Computed values

At the PBEsol level, AgZnPO₄ (#82) shows a largest longitudinal piezoelectric stress constant of 0.66 C/m2, a largest longitudinal piezoelectric strain constant d33* of 17.2 pC/N, a highest longitudinal piezoelectric g coefficient of 198.6 mV m/N, a maximum shear piezoelectric coefficient over all crystal orientations of 53.7 pC/N, a hydrostatic piezoelectric strain constant of 0.0 pC/N and a largest squared coupling factor for thickness-extensional (TE) vibration of a plate of 6.6 %.
According to r2SCAN, Hf₃SiN (#63) has a mean atomic volume of 15.8 A^3/atom.
At the Boltzmann equation in PBEsol level, Be₂ThF₈ (#119) (temperature: 300) shows a PBEsol-BTE ⟨κ_lat⟩ at 300 K of 2.11 W/m-K.
According to r2SCAN+D4, TiTaSe₄ (#10) has a charge-current spin polarization Pj (majority spin positive) of 0.0 %, a Fermi velocity (RMS average) of 5.15 10⁵ m/s, a minimum plasma energy ħω_p over all directions of 1.09 eV, a highest Drude plasma frequency along any direction of 4.33 eV, a resistivity–mean free path product of 22.2 10⁻¹⁶ Ω m² and a (ρλ)_min (best transport axis) of 14.1 10⁻¹⁶ Ω m².
According to anisotropic Eliashberg theory in PBEsol, AgInSe₂ (#166) has a Tc obtained by solving the anisotropic Eliashberg equations of 4.7 K.
According to anisotropic Eliashberg theory in PBEsol, PdTeSe (#156) has a Tc obtained by solving the anisotropic Eliashberg equations of 0.9 K.
At the r2SCAN level, K₂LiVO₄ (#11) shows a calculated density of 2.84 g/cm³ and a cohesive energy per atom of 4.86 eV per atom.
At the r2SCAN level, IrInSn (#216) shows a net magnetic moment μ of 0.00 μ_B/atom.